## rhombohedral Y2HfNi9 in R-3m
r2SCAN results
spontaneous magnetization: 0.12 T
spin polarisation at the Fermi level: -50 %

## tetragonal Ti2TaPt in P42/mmc
r2SCAN results
density of states at the Fermi level with spin-orbit coupling: 0.68 per eV per atom
cohesive energy including spin-orbit coupling: 6.15 eV atom⁻¹

## tetragonal Ba2Fe2As4O11 in I4/mcm
r2SCAN+U shifted to the HSE06 gap results
RI at 589 nm (polarization ⊥ c): 2.00
real part of the refractive index for E ∥ c at 589 nm: 1.99

## LiCdF4 in P-1
HSE06 results
largest unsigned sphere-projected magnetic moment among fluorine sites: 0.48 μB

## SrLaRu2O6 in Pmn21
r2SCAN results
intraband plasma frequency: 1.37 eV
root-mean-square Fermi velocity: 1.67 ×10⁵ m/s
resistivity–mean free path product (ρλ): 52.5 ×10⁻¹⁶ Ω m²
lowest free-carrier plasma energy: 1.23 eV
largest intraband plasma frequency: 1.57 eV
best-axis ρλ: 43.8 ×10⁻¹⁶ Ω m²

## tetragonal La2PdZn3Ga4 in P-4m2
r2SCAN results
remark: metallic, and in good metals electrons carry most of the heat
bulk-to-shear modulus ratio: 2.11
longitudinal speed of sound: 4.37 km s⁻¹
transverse acoustic velocity: 2.35 km s⁻¹
mean sound speed: 2.63 km s⁻¹
T_D: 290 K
minimum phonon thermal conductivity: 0.70 W/m-K

## hexagonal CaRh6Sb4 in P-6m2
r2SCAN results
avg. Im ε_inter for λ from 800 to 2500 nm: 26

## Sc5Ni4Ag in P4/mmm
r2SCAN results
density of states at the Fermi level: 0.74 per eV per atom

## tetragonal Ba4Np3S10 in I4/mmm
HSE06 results
theoretical lowest direct bandgap: 2.41 eV

## tetragonal MgSc8S4 in I4/m
r2SCAN results
enthalpy of formation: -1.3 eV atom⁻¹

## orthorhombic Dy4GaSbS9 in Aea2
HSE06 results
remark: 4f levels left out
theoretical lowest direct bandgap: 3.18 eV
theoretical E_g^SOC: 3.08 eV
theoretical spin-orbit-corrected direct band-gap energy: 3.11 eV
experimental value: band gap = 2.58 eV (orthorhombic)

## In5GaS6 in P21/m
r2SCAN results
n(S 3p) per atom summed over filled states: 4.6
occupied S 3p band centre relative to the VBM: -2.94 eV

## Zn3P2S8 in P-4n2
r2SCAN results
band gap pressure coefficient: -39.6 meV/GPa
theoretical hydrostatic deformation potential of the gap (dE_g/dlnV): 1.58 eV
theoretical direct-gap volume deformation potential a_V: 1.58 eV
bulk modulus: 40.0 GPa

## orthorhombic NbAu in Cmme
r2SCAN results
elastic modulus c11: 183 GPa
elastic modulus c12: 151 GPa
elastic modulus c13: 159 GPa
elastic modulus c22: 209 GPa
elastic modulus c23: 122 GPa
elastic modulus c33: 246 GPa

## orthorhombic YPdGa2 in Cmcm
r2SCAN results
elastic modulus c44: 62.5 GPa
elastic modulus c55: 80.6 GPa
elastic modulus c66: 43.3 GPa

## rhombohedral Mg2PdAl3 in R-3m
r2SCAN results
dip position in the reflection spectrum: 540 nm
reflectivity at the dip wavelength: 65 %

## hexagonal LiBaBi in P63/mmc
r2SCAN+rVV10 results
electron density-of-states effective mass: 1.1 mₑ
CB effective density of states at 300 K: 2.9e+19 per cm³
energy difference between the first and second conduction bands: 0.38 eV
m_h: 0.35 mₑ
density of states effective mass of holes: 0.45 mₑ
valence band effective density of states N_v at 300 K: 7.6e+18 per cm³

## monoclinic ZnGeF4 in C2/c
r2SCAN+rVV10 results
n(F 2p) per atom summed over filled states: 5.7
occupied F 2p band centre relative to the VBM: -4.79 eV

## CaRu2GaP in I4mm
r2SCAN results
intraband plasma frequency: 2.50 eV
root-mean-square Fermi velocity: 3.52 ×10⁵ m/s
resistivity–mean free path product (ρλ): 29.0 ×10⁻¹⁶ Ω m²
lowest free-carrier plasma energy: 1.41 eV
largest intraband plasma frequency: 2.90 eV
best-axis ρλ: 22.1 ×10⁻¹⁶ Ω m²

## cubic Co24Pt5 in I-43m
r2SCAN results
V/N: 12 Å³/atom

## TmAuAl in Pnma
r2SCAN results
optical absorption per unit volume of a small spherical particle in water between 400 and 700 nm: 21 μm²/μm³
optical absorption per unit volume of a small spherical particle in water between 700 and 1350 nm: 5.7 μm²/μm³

## orthorhombic LaCuGa2 in Cmcm
r2SCAN results
intraband plasma frequency: 2.98 eV
root-mean-square Fermi velocity: 4.53 ×10⁵ m/s
resistivity–mean free path product (ρλ): 28.5 ×10⁻¹⁶ Ω m²
lowest free-carrier plasma energy: 2.70 eV
largest intraband plasma frequency: 3.24 eV
best-axis ρλ: 26.2 ×10⁻¹⁶ Ω m²

## monoclinic C6H6AgNO4 in P21/c
r2SCAN+rVV10 results
bulk-to-shear modulus ratio: 2.69
longitudinal speed of sound: 3.93 km s⁻¹
transverse acoustic velocity: 1.96 km s⁻¹
mean sound speed: 2.20 km s⁻¹
T_D: 309 K
minimum phonon thermal conductivity: 0.98 W/m-K

## monoclinic TcC4H6S4 in C2/m
r2SCAN+rVV10 results
enthalpy of formation: -0.1 eV atom⁻¹

## Au4InSnSb2 in I4/mmm
r2SCAN results
ε_2 at 3 eV excluding the intraband (Drude) term: 6.1
ε_2 at 5 eV excluding the intraband (Drude) term: 3.2

## hexagonal Y3Sc3RuBi2 in P-62m
r2SCAN+rVV10 results
Bi quadrupolar coupling magnitude: 112 MHz
Bi NQR frequency ν_NQR (highest line): 18.7 MHz

## monoclinic Pt3BBi in C2/m
r2SCAN results
ε_2 at 0.5 eV excluding the intraband (Drude) term: 70
ε_2 at 0.75 eV excluding the intraband (Drude) term: 53
ε_2 at 1 eV excluding the intraband (Drude) term: 44
ε_2 at 1.25 eV excluding the intraband (Drude) term: 33
ε_2 at 1.5 eV excluding the intraband (Drude) term: 27
ε_2 at 2 eV excluding the intraband (Drude) term: 25

## tetragonal BaAuZn2Sn in I4mm
r2SCAN results
Au–Zn nearest-neighbor distance: 2.65 Å
Zn–Sn nearest-neighbor distance: 2.76 Å
Ba–Sn nearest-neighbor distance: 3.56 Å

## rhombohedral MgMn2(BO3)2 in R-3
r2SCAN+U results
maximum sphere-projected spin moment: 4.16 μB

## tetragonal LaFe2Al2B in P4/mmm
r2SCAN results
B quadrupolar coupling magnitude: 1.34 MHz
B NQR frequency ν_NQR (highest line): 0.673 MHz

## tetragonal AcCuGa6 in P4/mmm
r2SCAN results
n(Ga 4s) per atom summed over filled states: 1.0
Ga 4s-band center vs. E_F (occupied states): -6.84 eV
n(Ga 4p) per atom summed over filled states: 2.1
Ga 4p-band center vs. E_F (occupied states): -3.82 eV

## monoclinic C15H15BrO3 in P21
r2SCAN+rVV10 results
electron density-of-states effective mass: 11 mₑ
CB effective density of states at 300 K: 8.6e+20 per cm³
energy difference between the first and second conduction bands: 0.00 eV
m_h: 30 mₑ
density of states effective mass of holes: 19 mₑ
valence band effective density of states N_v at 300 K: 2.2e+21 per cm³